When the initial uptake of GeCl4 with no inhibitor on bare Si(100), with buckled dimers (p(2×2)) versus amorphous Si3N4 with 4.3 NH2 and 4.3 NH per nm² (p_precursor = 10 Pa) is calculated with transition-state theory on HSE06-D3(BJ)//r²SCAN+rVV10 (no better than guessing on published processes) (remark: r2SCAN+rVV10 missed its lab check on sticking probabilities; first steps on ideal surfaces, not a film's selectivity; one patch of a glass that a learned potential made; the slab has a lower form; this approach missed its lab check on selectivity; uptake on bare Si may be too low), the log10 S at 400 °C (S being the uptake rate on bare Si divided by that on Si3N4) is 1.1, the log10 S at 500 °C (S being the uptake rate on bare Si divided by that on Si3N4) is 1.2 and the log10 S at 600 °C (S being the uptake rate on bare Si divided by that on Si3N4) is 1.3.